First-principles data

Crystal  Symmetry  Theory  Result  lab value
NiCoAl3  No. 156  PBEsol  lowest optical phonon at the zone centre (negative if imaginary) 210.5 cm⁻¹  -
TiAl2O5  No. 58  HSE06+BSE  binding energy of the lowest direct exciton 1.270 eV; energy of the lowest bright exciton 4.444 eV; refractive index at 589 nm with excitons 1.899  TiAl2O5 (orthorhombic, Cmcm): refractive index 2.04 (at 589 nm, greatest principal value)